First-principles data

Task: estimate the HSE06 with spin–orbit coupling result for conduction electrons in triclinic Ga₂ZnTe₃S [P1].
Answer: thermopower at 600 K for a doping level of 1e+18 cm⁻³ -419 μV K⁻¹, thermopower at 600 K for a doping level of 1e+19 cm⁻³ -233 μV K⁻¹ and thermopower at 600 K for a doping level of 1e+20 cm⁻³ -118 μV K⁻¹

Q: What does r²SCAN with spin–orbit coupling give for conduction electrons in tetragonal Ba₃Si₄ [P4₂/mnm] (remark: The undoped crystal's own electrons and holes change the coefficient by 10 μV/K or more up to 10¹⁹ per cm³ at 300 K, up to 10²⁰ at 600 K and up to 10²⁰ at 900 K, and the second set's often at heavier doping and lower temperature too. Those values hang on the gap, and on giving electrons and holes the same relaxation time. r2SCAN usually makes a gap too narrow. HSE06 gives these bands a gap of 0.33 eV)?
A: The thermopower at 600 K for a doping level of 1e+18 cm⁻³ is -96 μV K⁻¹, the thermopower at 600 K for a doping level of 1e+19 cm⁻³ is -109 μV K⁻¹, the thermopower at 600 K for a doping level of 1e+20 cm⁻³ is -153 μV K⁻¹ and the thermopower at 600 K for a doping level of 1e+21 cm⁻³ is -83 μV K⁻¹.

Q: What does r²SCAN with spin–orbit coupling give for holes in the valence band of stibnite Sb₂S₃ [Pnma]?
A: The thermopower at 600 K for a doping level of 1e+18 cm⁻³ is 686 μV K⁻¹, the thermopower at 600 K for a doping level of 1e+19 cm⁻³ is 488 μV K⁻¹, the thermopower at 600 K for a doping level of 1e+20 cm⁻³ is 297 μV K⁻¹ and the thermopower at 600 K for a doping level of 1e+21 cm⁻³ is 129 μV K⁻¹.

Q: What does r²SCAN with spin–orbit coupling give for holes in YCuPb [P63mc] (remark: The undoped crystal's own electrons and holes change the coefficient by 10 μV/K or more up to 10²⁰ per cm³ at 300 K, up to 10²⁰ at 600 K and up to 10²¹ at 900 K, and the second set's often at heavier doping and lower temperature too. Those values, of which some even have their sign reversed, hang on the overlap, and on giving electrons and holes the same relaxation time. r2SCAN can close a real gap. HSE06 gives these bands no gap)?
A: The thermopower at 600 K for a doping level of 1e+18 cm⁻³ is -29 μV K⁻¹, the thermopower at 600 K for a doping level of 1e+19 cm⁻³ is -29 μV K⁻¹, the thermopower at 600 K for a doping level of 1e+20 cm⁻³ is -28 μV K⁻¹ and the thermopower at 600 K for a doping level of 1e+21 cm⁻³ is 16 μV K⁻¹.

Q: What does r²SCAN with spin–orbit coupling give for conduction electrons in trigonal TiZnTeO₆ [P-31c]?
A: The thermopower at 600 K for a doping level of 1e+18 cm⁻³ is -650 μV K⁻¹, the thermopower at 600 K for a doping level of 1e+19 cm⁻³ is -452 μV K⁻¹, the thermopower at 600 K for a doping level of 1e+20 cm⁻³ is -261 μV K⁻¹ and the thermopower at 600 K for a doping level of 1e+21 cm⁻³ is -102 μV K⁻¹.

Task: estimate the HSE06 with spin–orbit coupling result for holes in the valence band of monoclinic BiSrO₃ [C2/m].
Answer: thermopower at 600 K for a doping level of 1e+18 cm⁻³ 695 μV K⁻¹, thermopower at 600 K for a doping level of 1e+19 cm⁻³ 497 μV K⁻¹, thermopower at 600 K for a doping level of 1e+20 cm⁻³ 300 μV K⁻¹ and thermopower at 600 K for a doping level of 1e+21 cm⁻³ 112 μV K⁻¹

Task: estimate the r²SCAN with spin–orbit coupling result for holes in the valence band of orthorhombic Ga₂Rh₂Sr [Fddd] (remark: The undoped crystal's own electrons and holes change the coefficient by 10 μV/K or more up to 10¹⁹ per cm³ at 300 K, up to 10²⁰ at 600 K and up to 10²¹ at 900 K, and the second set's often at heavier doping and lower temperature too. Those values, of which some even have their sign reversed, hang on the gap, and on giving electrons and holes the same relaxation time. HSE06 gives these bands a gap of 0.05 eV).
Answer: thermopower at 600 K for a doping level of 1e+18 cm⁻³ -36 μV K⁻¹, thermopower at 600 K for a doping level of 1e+19 cm⁻³ -18 μV K⁻¹, thermopower at 600 K for a doping level of 1e+20 cm⁻³ 119 μV K⁻¹ and thermopower at 600 K for a doping level of 1e+21 cm⁻³ 112 μV K⁻¹

Task: estimate the r²SCAN with spin–orbit coupling result for conduction electrons in orthorhombic PtScP [Pnma] (remark: The undoped crystal's own electrons and holes change the coefficient by 10 μV/K or more up to 10²⁰ per cm³ at 300 K, up to 10²⁰ at 600 K and up to 10²¹ at 900 K, and the second set's often at heavier doping and lower temperature too. Those values hang on the overlap, and on giving electrons and holes the same relaxation time. r2SCAN can close a real gap. HSE06 gives these bands no gap).
Answer: thermopower at 600 K for a doping level of 1e+18 cm⁻³ -10 μV K⁻¹, thermopower at 600 K for a doping level of 1e+19 cm⁻³ -12 μV K⁻¹, thermopower at 600 K for a doping level of 1e+20 cm⁻³ -24 μV K⁻¹ and thermopower at 600 K for a doping level of 1e+21 cm⁻³ -51 μV K⁻¹

Task: estimate the r²SCAN with spin–orbit coupling result for conduction electrons in tetragonal ScLaO₂S [P4mm].
Answer: thermopower at 600 K for a doping level of 1e+18 cm⁻³ -664 μV K⁻¹, thermopower at 600 K for a doping level of 1e+19 cm⁻³ -466 μV K⁻¹, thermopower at 600 K for a doping level of 1e+20 cm⁻³ -276 μV K⁻¹ and thermopower at 600 K for a doping level of 1e+21 cm⁻³ -136 μV K⁻¹

Task: estimate the HSE06 with spin–orbit coupling result for electrons in RbLaW2O8 [C2/m] (remark: The electrons are so heavy that they may hop rather than move in bands, which the calculation assumes).
Answer: thermopower at 600 K for a doping level of 1e+18 cm⁻³ -769 μV K⁻¹, thermopower at 600 K for a doping level of 1e+19 cm⁻³ -570 μV K⁻¹, thermopower at 600 K for a doping level of 1e+20 cm⁻³ -371 μV K⁻¹ and thermopower at 600 K for a doping level of 1e+21 cm⁻³ -168 μV K⁻¹

Q: What does r²SCAN with spin–orbit coupling give for holes in the valence band of triclinic Bi₄Sr₃BaO₁₂ [P1] (remark: The undoped crystal's own electrons and holes change the coefficient by 10 μV/K or more up to 10¹⁸ per cm³ at 600 K and up to 10¹⁹ at 900 K, and the second set's often at heavier doping and lower temperature too. Those values, of which some even have their sign reversed, hang on the gap, and on giving electrons and holes the same relaxation time. r2SCAN usually makes a gap too narrow. HSE06 gives these bands a gap of 0.96 eV)?
A: The thermopower at 600 K for a doping level of 1e+18 cm⁻³ is 348 μV K⁻¹, the thermopower at 600 K for a doping level of 1e+19 cm⁻³ is 503 μV K⁻¹, the thermopower at 600 K for a doping level of 1e+20 cm⁻³ is 313 μV K⁻¹ and the thermopower at 600 K for a doping level of 1e+21 cm⁻³ is 127 μV K⁻¹.

Task: estimate the r²SCAN with spin–orbit coupling result for electrons in CdO [P63mc] (remark: The undoped crystal's own electrons and holes change the coefficient by 10 μV/K or more up to 10¹⁸ per cm³ at 300 K, up to 10¹⁹ at 600 K and up to 10¹⁹ at 900 K, and the second set's often at heavier doping and lower temperature too. Those values hang on the gap, and on giving electrons and holes the same relaxation time. r2SCAN usually makes a gap too narrow. HSE06 gives these bands a gap of 1.03 eV).
Answer: thermopower at 600 K for a doping level of 1e+18 cm⁻³ -106 μV K⁻¹ and thermopower at 600 K for a doping level of 1e+19 cm⁻³ -101 μV K⁻¹

Q: What does HSE06 with spin–orbit coupling give for holes in the valence band of monoclinic Rh₂BaSi₉ [C2/c]?
A: The thermopower at 600 K for a doping level of 1e+18 cm⁻³ is 180 μV K⁻¹, the thermopower at 600 K for a doping level of 1e+19 cm⁻³ is 367 μV K⁻¹, the thermopower at 600 K for a doping level of 1e+20 cm⁻³ is 250 μV K⁻¹ and the thermopower at 600 K for a doping level of 1e+21 cm⁻³ is 92 μV K⁻¹.

Q: What does HSE06 with spin–orbit coupling give for holes in La3Ga5ZrO14 [P321]?
A: The thermopower at 600 K for a doping level of 1e+18 cm⁻³ is 794 μV K⁻¹, the thermopower at 600 K for a doping level of 1e+19 cm⁻³ is 596 μV K⁻¹, the thermopower at 600 K for a doping level of 1e+20 cm⁻³ is 397 μV K⁻¹ and the thermopower at 600 K for a doping level of 1e+21 cm⁻³ is 200 μV K⁻¹.

Q: What does r²SCAN with spin–orbit coupling give for holes in the valence band of rhombohedral HfMgF₆ [R-3] (remark: The holes are so heavy that they may hop rather than move in bands, which the calculation assumes)?
A: The thermopower at 600 K for a doping level of 1e+18 cm⁻³ is 890 μV K⁻¹, the thermopower at 600 K for a doping level of 1e+19 cm⁻³ is 692 μV K⁻¹, the thermopower at 600 K for a doping level of 1e+20 cm⁻³ is 493 μV K⁻¹ and the thermopower at 600 K for a doping level of 1e+21 cm⁻³ is 294 μV K⁻¹.

Task: estimate the r²SCAN with spin–orbit coupling result for conduction electrons in orthorhombic Al₂Sr₂O₅ [Ima2].
Answer: thermopower at 600 K for a doping level of 1e+18 cm⁻³ -494 μV K⁻¹, thermopower at 600 K for a doping level of 1e+19 cm⁻³ -298 μV K⁻¹ and thermopower at 600 K for a doping level of 1e+20 cm⁻³ -125 μV K⁻¹